Calculated properties

sphalerite ZnTe, P substituting for Zn, Δμi = 0 for all elements, relative to the elemental phases
functional: hybrid DFT (HSE06)
remark: not checked against measurements
formation energy with Fermi level at valence band top (charge -3): 9.05 eV

monoclinic InAl₇N₈ (Cm), Y substituting for Al, ordered alloy, 2a site coordinated by 4 N at an average distance of 1.91 Å, Δμ_Y = -3.73 eV and Δμ_Al = -3.06 eV relative to the elemental phases
functional: r2SCAN with HSE06 band edges
remark: not converged with the cell's size; not checked against measurements
formation energy with Fermi level at valence band top (charge +1): 1.28 eV
formation energy with Fermi level at valence band top (charge 0): 1.56 eV
formation energy with Fermi level at valence band top (charge -1): 6.86 eV

monoclinic HfZrO₄ (P2₁), interstitial As atom, chemically ordered alloy, growth conditions giving the lowest formation energy, Δμ(As) = 0 eV with respect to elemental As
functional: r2SCAN with HSE06 band edges
remark: a lower state may be missing; the guest may have taken a host atom's site; not checked against measurements
formation energy with Fermi level at valence band top (charge -3): 18.23 eV

rutile TiO₂, interstitial Ru atom, growth conditions chosen to minimise the dopant's formation energy, Ru chemical potential 0 eV referenced to the element
functional: r2SCAN with HSE06 band edges
remark: a lower state may be missing; not checked against measurements
formation energy with Fermi level at valence band top (charge +4): -6.35 eV
formation energy with Fermi level at valence band top (charge +3): -4.71 eV
formation energy with Fermi level at valence band top (charge +2): -2.96 eV
formation energy with Fermi level in mid gap: 0.36 eV